Simulation summary

At the r2SCAN+U level, MnTiCl4 [C2/c] shows a volume per atom of 23.7 Å^3/atom.
According to derived from G0W0 with the Bethe-Salpeter equation (from r2SCAN), BaMgNH [P4/nmm] has a theoretical optical bandgap mismatch relative to a target of 3.1 eV of 0.20 eV.
According to r2SCAN, SrZrTiO5 [Pmn21] has a bulk modulus B0 of 139 GPa.
According to r2SCAN, K3La2Ir2O12 [P-4] has a magnetization M of 0.00 Bohr magnetons per atom.